DFT results

S2Se6Sn3Ta (P2/m, #10); LDA (remark: doubtful: it includes the strain energy of another functional's geometry); formation energy -0.45 eV/atom
SeSn2Te (Pmn21, #31); SCAN (remark: doubtful: it includes the strain energy of another functional's geometry); formation energy -0.29 eV/atom
AlAs3In4P2 (R3m, #160); AM05 (remark: doubtful: it includes the strain energy of another functional's geometry); formation energy -0.24 eV/atom
ZrTi2N (Cmmm); HSE06 (remark: doubtful: it includes the strain energy of another functional's geometry); formation energy -1.11 eV/atom
Ag2CaBr4 (C2/m); vdW-DF; formation energy -1.40 eV/atom
Hf4Ni2PdPtSi4 (Pm, #6); r2SCAN; formation energy -0.87 eV/atom
Bi2Sb2SeTe5 (Cm, #8); r2SCAN (remark: doubtful: it includes the strain energy of another functional's geometry); formation energy -0.21 eV/atom
C18H10Cl2N2 (P21/c); rev-vdW-DF2 (remark: doubtful: it includes the strain energy of another functional's geometry); formation energy -0.04 eV/atom
Ag3Bi4La3 (I-43d, #220); PBEsol; formation energy -0.68 eV/atom
Ta2Sn3Te10 (P-3m1); HSE06 (remark: doubtful: it includes the strain energy of another functional's geometry); formation energy -0.18 eV/atom
K4O5W (I4, #79); HSE06; formation energy -1.93 eV/atom
H5InK2 (P4/mmm, #123); PET-OMAD-S (machine-learned potential); formation energy -0.08 eV/atom
C18H19Br2FeN6O3S2 (Cc, #9); rVV10 (remark: doubtful: the run may have ended in a false, metastable or unconverged electronic or spin state); formation energy -0.20 eV/atom
AsBaO6V (P312, #149); HSE06; formation energy -2.22 eV/atom
Cs4N8Nb3Ta (P-4, #81); r2SCAN; formation energy -1.09 eV/atom
AsCu3S3Se (Aem2, #39); r2SCAN; formation energy -0.27 eV/atom
HgPb2Se4Zn (Pmmm, #47); vdW-DF2; formation energy -0.35 eV/atom
AgAl4Au3O8 (Imm2, #44); PBEsol; formation energy -2.01 eV/atom
CoIr3Ru2 (Amm2, #38); LDA (remark: doubtful: it includes the strain energy of another functional's geometry); formation energy 0.01 eV/atom
Ni7Pt5 (P2, #3); MACE-MPA-0 (machine-learned potential); formation energy -0.06 eV/atom
NbO4V (Pmc21, #26); LDA (remark: doubtful: it includes the strain energy of another functional's geometry); formation energy -2.67 eV/atom
HfTi3Sn2 (P3m1); rSCAN (remark: doubtful: it includes the strain energy of another functional's geometry); formation energy -0.33 eV/atom
Ca4Ir2PdPtN4 (Fmmm); PBEsol; formation energy -0.70 eV/atom
CdCu2S3SeTi (P1, #1); PBEsol; formation energy -0.66 eV/atom
ClHRb2 (P4/mmm, #123); RPA@r2SCAN (remark: doubtful: it includes the strain energy of another functional's geometry); formation energy -1.23 eV/atom
SrAu2GeS4 (I222); AM05 (remark: doubtful: it includes the strain energy of another functional's geometry); formation energy -0.65 eV/atom
Si4Ti2VZr (Pmmm, #47); optB88-vdW (remark: doubtful: it includes the strain energy of another functional's geometry); formation energy -0.34 eV/atom
Cd4MnSe4Te (I-4, #82); PET-OMat-S (machine-learned potential); formation energy -0.55 eV/atom
NbCu4 (R-3m); r2SCAN; formation energy 0.15 eV/atom
AlBaIn2Mn (P4/mmm, #123); r2SCAN; formation energy -0.11 eV/atom
WTiSn2Se8 (C2/m); PET-OMAD-S (machine-learned potential); formation energy -0.49 eV/atom
Br12CrCs4Sn (R-3m, #166); PBEsol; formation energy -1.36 eV/atom